Computed values

| compound | case | method | remark | result |
|---|---|---|---|---|
| bare amorphous HfO2 | reaction Mo(PhEt)2 → Mo(PhEt)* + PhEt (Mo(PhEt)2 = bis(ethylbenzene)molybdenum), 1.19 nm² cell, gas at 10 Pa | transition-state theory on r²SCAN+rVV10 | this method missed its lab check on sticking probabilities; a higher saddle may lie on the way; a lower path may exist; an unconfirmed saddle; an upper limit; crowded by its periodic images; one patch of a glass that a learned potential made | log10 of the net rate per site in s⁻¹ at 150 °C, for this reaction in the absence of competing ones -7.8; log10 of the net rate per site in s⁻¹ at 250 °C, for this reaction in the absence of competing ones -4.4; log10 of the net rate per site in s⁻¹ at 350 °C, for this reaction in the absence of competing ones -3.9; log10 of the net rate per site in s⁻¹ at 450 °C, for this reaction in the absence of competing ones -3.6 |
| bare W(110) | reaction AlEt3 → C6H14Al* + H* (by C-H scission; AlEt3 = triethylaluminium) at a full inhibitor layer of butanethiol (bound by BuSH → C4H9S* + ½ H2; 6.1 per nm²), less one molecule per cell,, 1.48 nm² cell | r²SCAN+rVV10 | not checked against measurements; from a constrained structure, not a true saddle; the inhibitors move aside, over an unknown barrier; the reference layer relaxed to a lower form; the top may be a constrained point on the way into the layer | E_TS relative to the separated reactants 0.46 eV; change in transition-state energy due to the inhibitor (inhibited − uninhibited, most favorable site on each) 2.84 eV |
| a-Al2O3 slab with 7.2 surface OH per nm² | reaction O-[C8H11O2Si]* + MoO2Cl2 → O-MoOCl2(O[C8H11O2Si])* at a full inhibitor layer of trimethoxy(phenyl)silane (bound by SiPh(OMe)3 + H* → SiC8H11O2* + CH4O; 1.8 per nm²), lateral cell area: 1.11 nm² | r²SCAN+rVV10 | an unconfirmed saddle; one patch of a glass that a learned potential made; the slab has a lower form | shorter active Si-O distance in the transition state 1.63 Å; longer reacting Si–O bond distance at the saddle point 2.99 Å; reacting Mo···O separation at the transition state 2.55 Å |
| clean (100) surface of TiN | reaction Ru(cymene)(chd) → Ru(chd)* + cymene* (Ru(cymene)(chd) = (1,3-cyclohexadiene)(p-cymene)ruthenium) at a full inhibitor layer of aniline (bound by aniline → C6H6N* + ½ H2; 4.5 per nm²), less one molecule per cell,, at a gas pressure of 10 Pa, in a 1.78 nm² simulation cell | transition-state theory on r²SCAN+rVV10 | not checked against measurements; from a constrained structure, not a true saddle; its electronic state is in doubt; the final products' energy is unknown; the inhibitors move aside, over an unknown barrier; with estimated vibrations | log10 of the net rate per site in s⁻¹ at 150 °C, for this reaction in the absence of competing ones -55.9; log10 of the net rate per site in s⁻¹ at 250 °C, for this reaction in the absence of competing ones -45.7; log10 of the net rate per site in s⁻¹ at 350 °C, for this reaction in the absence of competing ones -38.8 |
| θ-TaN(0001), with a full layer of NH in the places of the next N | reaction N-H* + MoO2Cl2 → N-MoO2Cl* + HCl, 0.89 nm² cell | r²SCAN+rVV10 | this method missed its lab check on barriers; its electronic state is in doubt | E_TS relative to the separated reactants 0.09 eV |
| Ru(0001), with a quarter layer of O in hcp hollows (2×2) | reaction [C6H6N]H* + Ru(EtCp)2 → [C6H6N]Ru(EtCp)* + EtCpH (Ru(EtCp)2 = bis(ethylcyclopentadienyl)ruthenium) at a full inhibitor layer of aniline (bound by aniline → C6H6N* + ½ H2; 4.0 per nm²), 1.76 nm² cell, gas at 10 Pa | transition-state theory on rev-vdW-DF2//r²SCAN+rVV10 | not checked against measurements; from a constrained structure, not a true saddle; with estimated vibrations | log10 k_fwd (k_fwd in s⁻¹, adsorbed reactant) at 250 °C -36.2 |
| (101) surface of α-cristobalite SiO2 with 4.9 Si–H bonds per nm² | (cyclopentadienyl)tris(dimethylamido)hafnium adsorbed, lateral cell area: 1.63 nm² | optB88-vdW//r²SCAN+rVV10 | not checked against measurements | molecular adsorption energy (negative if bound) -0.84 eV |
| clean Cu(111) surface | HfCl4 adsorbed on a full inhibitor layer of 1,3-diisopropylimidazol-2-ylidene (bound by IiPr → IiPr*; 1.3 per nm²), lateral cell area: 1.48 nm² | transition-state theory on optB88-vdW//r²SCAN+rVV10 | not checked against measurements; it binds more strongly between the inhibitors; rates may be too high at low temperature; with estimated vibrations | Arrhenius E_a for molecular desorption at 250 °C 0.56 eV; log10 of the rate constant for non-dissociative desorption in s⁻¹ at 150 °C 9.7; log10 of the rate constant for non-dissociative desorption in s⁻¹ at 250 °C 11.0; log10 of the rate constant for non-dissociative desorption in s⁻¹ at 350 °C 11.9 |
| Si(100)-(2×1), with one H on each dimer atom, carrying the product of Mo(MeCp)(CO)2(NO) → Mo(MeCp)(CO)(NO)* + CO | reaction MoH(MeCp)(CO)(NO)* + H2 → MoH2(CO)(NO)* + MeCpH, at a gas pressure of 10 Pa, in a 1.18 nm² simulation cell | transition-state theory on rev-vdW-DF2//r²SCAN+rVV10 | not checked against measurements; a lower path may exist; other bonds change too | log10 of the back-reaction rate constant in s⁻¹ at 250 °C 12.8 |